hydroxylated m-HfO<sub>2</sub>(-111) (2.3 terminal OH and 2.3 μ-OH per nm²), loss peak (mostly the O-H stretch of OH bonded to Hf) in the infrared difference spectrum (after less before, reacting groups only, field normal to the surface, 20 cm-1 line width) of the step O-H* + O-MoO2Cl* → (O)2MoO2* + HCl (earlier: MoO2Cl2 binds at O-H and loses Cl as HCl), computational cell 1.3 nm² in area / r2SCAN+rVV10 (remark: not checked against measurements; other bonds also changed, which the equation doesn't show; the product may have lower forms) / decrease in IR intensity per cell (single-line equivalent, matched by peak height): 9.7 km/mol
α-cristobalite SiO<sub>2</sub>(101) with a single-silanol density of 4.9 nm⁻², loss peak (mostly the O-H stretch of OH bonded to Hf; the lower in wavenumber of 2 such) in the infrared difference spectrum (after less before, reacting groups only, field normal to the surface, 20 cm-1 line width) of the step Hf-O-H* + InMe3 → Hf-O-InMe2* + CH4 (earlier: HfCl4 binds at O-H and loses Cl as HCl, then H2O replaces the grafted group's Cl with OH, releasing HCl (three times)), computational cell 1.6 nm² in area / r2SCAN+rVV10 (remark: not checked against measurements; the product may have lower forms) / decrease in IR intensity per cell (single-line equivalent, matched by peak height): 19 km/mol
a-InGaZnO<sub>4</sub> with 6.9 surface OH sites per nm², loss peak (mostly the O-H stretch of hydrogen-bonded OH bonded to Ga and In; the higher in wavenumber of 2 such) in the infrared difference spectrum (after less before, reacting groups only, field normal to the surface, 20 cm-1 line width) of the step O-H* + O-SiH2(NEt2)* → (O)2SiH2* + HNEt2 (earlier: SiH2(NEt2)2 binds at O-H and loses NEt2 as HNEt2), computational cell 1.2 nm² in area / r2SCAN+rVV10 (remark: not checked against measurements; one small patch, and a learned potential made the glass; the product may have lower forms) / decrease in IR intensity per cell (single-line equivalent, matched by peak height): 11 km/mol